Calculated properties

r2SCAN run on LiZnSeCl in R3m finished: formation enthalpy = -1.4 eV atom⁻¹